1. hydroxylated (-111) surface of monoclinic HfO2 (2.3 terminal OH/nm², 2.3 bridging OH/nm², 2.3 H2O/nm²), Cl atom (bonded to Hf; one of 2 alike) of intact adsorbed HfCl4, adsorbed at an areal density of 0.76/nm²: PBEsol ΔSCF on r²SCAN+rVV10 geometries (remark: its lab check passed, but had no case like this; a bond of the surface opens) Cl 2p3/2 core ionization energy (relative to the vacuum level of the surface with no adsorbate, calibrated using one experimental peak) 203.23 eV
2. p(2×2)-O/Ir(111) (0.25 ML, fcc hollow), Cl atom (bonded to Ge; 4.0 Å above the adsorbate-free surface's top heavy atom) of intact adsorbed GeCl4, adsorbed at an areal density of 0.98/nm²: RPBE ΔSCF on r²SCAN+rVV10 geometries (remark: its lab check passed, but had no case like this; at best metastable, as a reacted form is lower) Cl 2p3/2 core-level binding energy relative to E_F (calibrated against one experimental peak) 198.08 eV
3. GaN(10-10) surface with every topmost Ga capped by one OH and every topmost N by one H, Cl atom (bonded to Ga of the surface; accepting an H bond from O) of reacted SiMe3Cl (split into C3H10OSi (with OH from the slab, with no bond to the surface) and Cl (on Ga)), adsorbed at an areal density of 1.01/nm²: HSE06 ΔSCF on r²SCAN+rVV10 geometries (remark: its lab check passed, but had no case like this; other products may be lower) Cl 2p3/2 core ionization energy (relative to the vacuum level of the surface with no adsorbate, calibrated using one experimental peak) 203.94 eV
4. bare Mo(110) slab, Cl atom (bonded to W) of intact adsorbed WCl5, adsorbed at an areal density of 0.89/nm²: PBEsol ΔSCF on r²SCAN+rVV10 geometries (remark: its lab check passed, but had no case like this; at best metastable, as a reacted form is lower; a charge-transfer final state, so the main line may lie higher) Cl 2p3/2 core-level binding energy relative to E_F (calibrated against one experimental peak) 197.41 eV
5. bare Al(111), Cl atom (bonded to Al of the surface; one of 2 alike) of intact adsorbed Si2Cl6, coverage 0.91 per nm²: PBEsol ΔSCF on r²SCAN+rVV10 geometries (remark: its lab check passed, but had no case like this; partly dissociated, with a bond stretched by over 18%; at best metastable, as a reacted form is lower) Cl 2p3/2 core-level binding energy relative to E_F (calibrated against one experimental peak) 198.78 eV
6. AlN(10-10) surface with every topmost Al capped by one OH and every topmost N by one H, Cl atom (bonded to Al; accepting an H bond from O) of intact adsorbed AlMe2Cl, adsorbed at an areal density of 1.08/nm²: r²SCAN ΔSCF on r²SCAN+rVV10 geometries (remark: its lab check passed, but had no case like this; the surface is metastable, as it has a lower form) Cl 2p3/2 core ionization energy (relative to the vacuum level of the surface with no adsorbate, calibrated using one experimental peak) 203.45 eV
7. adsorbate-free Ge(100) with buckled Ge-Ge dimers in a p(2×2) arrangement, Cl atom (bonded to Si; Cl-Si 2.04 Å; one of 4 alike) of intact adsorbed Si2Cl6, adsorbed at an areal density of 0.78/nm²: r²SCAN ΔSCF on r²SCAN+rVV10 geometries (remark: its lab check passed, but had no case like this; at best metastable, as a reacted form is lower) Cl 2p3/2 core ionization energy (relative to the vacuum level of the surface with no adsorbate, calibrated using one experimental peak) 204.29 eV
8. bare W(110) slab, Cl atom (bonded to Si, and to W of the surface; one of 4 alike) of intact adsorbed Si2Cl6, adsorbed at an areal density of 0.88/nm²: r²SCAN ΔSCF on r²SCAN+rVV10 geometries (remark: its lab check passed, but had no case like this; at best metastable, as a reacted form is lower) Cl 2p3/2 core-level binding energy relative to E_F (calibrated against one experimental peak) 200.53 eV
9. bare Rh(111) slab, Cl atom (in Cl3Si; bonded to Si, and to Rh of the surface; one of 2 alike) of the adsorbed product of the step SiCl4 → SiCl3* + Cl*, adsorbed at an areal density of 1.01/nm²: RPBE ΔSCF on r²SCAN+rVV10 geometries (remark: its lab check passed, but had no case like this; the product may have lower forms) Cl 2p3/2 core-level binding energy relative to E_F (calibrated against one experimental peak) 199.06 eV
10. clean (100)-oriented MgO surface, Cl atom (in Cl3Si; bonded to Si; Cl-Si 2.03 Å; one of 2 alike) of the adsorbed product of the step Si2Cl6 → SiCl3* + SiCl3* (SiCl3 = trichlorosilyl), adsorbed at an areal density of 0.71/nm²: PBEsol ΔSCF on r²SCAN+rVV10 geometries (remark: its lab check passed, but had no case like this; the product may have lower forms) Cl 2p3/2 core ionization energy (relative to the vacuum level of the surface with no adsorbate, calibrated using one experimental peak) 204.90 eV
11. ZrO2(-111) (monoclinic, hydroxylated, bridging OH at 4.5 nm⁻²), Cl atom (in Cl4Ta; bonded to Ta, and to Zr of the surface; accepting an H bond from O; Cl-Ta 2.47 Å, Cl-surface Zr 2.68 Å) of the adsorbed product of the step O-H* + TaCl5 → O-TaCl4* + HCl, adsorbed at an areal density of 0.75/nm²: HSE06 ΔSCF on r²SCAN+rVV10 geometries (remark: its lab check passed, but had no case like this; the product may have lower forms) Cl 2p3/2 core ionization energy (relative to the vacuum level of the surface with no adsorbate, calibrated using one experimental peak) 203.73 eV
12. clean (100)-oriented TiN surface, Cl atom (bonded to Sn, and to Ti of the surface; one of 4 alike) of intact adsorbed SnCl4, adsorbed at an areal density of 0.86/nm²: RPBE ΔSCF on r²SCAN+rVV10 geometries (remark: its lab check passed, but had no case like this) Cl 2p3/2 core-level binding energy relative to E_F (calibrated against one experimental peak) 198.88 eV
13. adsorbate-free cubic-phase TaN(100) with structural distortion, Cl atom (bonded to Al, and to Ta of the surface) of intact adsorbed AlMe2Cl, adsorbed at an areal density of 0.65/nm²: PBEsol ΔSCF on r²SCAN+rVV10 geometries (remark: its lab check passed, but had no case like this; the thin slab distorts; the surface is metastable, as it has a lower form; the slab is probably too thin, so it may be 0.4 eV off) Cl 2p3/2 core-level binding energy relative to E_F (calibrated against one experimental peak) 200.15 eV
14. amorphous InGaZnO4 with a surface OH density of 6.9 nm⁻², Cl atom (in Cl2HOSi; bonded to Si; one of 2 alike) of the adsorbed product of the step O-SiCl3* + H2O → O-SiCl2(OH)* + HCl (earlier: SiCl4 binds at O-H and loses Cl as HCl), adsorbed at an areal density of 0.86/nm²: r²SCAN ΔSCF on r²SCAN+rVV10 geometries (remark: its lab check passed, but had no case like this; one small patch, and a learned potential made the glass; the surface is metastable, as it has a lower form; the product may have lower forms) Cl 2p3/2 core ionization energy (relative to the vacuum level of the surface with no adsorbate, calibrated using one experimental peak) 205.03 eV
15. bare Cu(110) slab, Cl atom (bonded to 2 Cu of the surface) of the adsorbed product of the step MoO2Cl2 → MoO2Cl* + Cl*, adsorbed at an areal density of 0.93/nm²: r²SCAN ΔSCF on r²SCAN+rVV10 geometries (remark: its lab check passed, but had no case like this; not fully relaxed in its magnetic state; the product may have lower forms) Cl 2p3/2 core-level binding energy relative to E_F (calibrated against one experimental peak) 198.05 eV
16. Si(100)-2×1 surface saturated with H–Si–Si–OH dimers, all oriented the same way within a row, Cl atom (bonded to Si; one of 2 alike) of intact adsorbed SiCl2, adsorbed at an areal density of 0.85/nm²: PBEsol ΔSCF on r²SCAN+rVV10 geometries (remark: its lab check passed, but had no case like this; the surface is metastable, as it has a lower form; at best metastable, as a reacted form is lower) Cl 2p3/2 core ionization energy (relative to the vacuum level of the surface with no adsorbate, calibrated using one experimental peak) 203.26 eV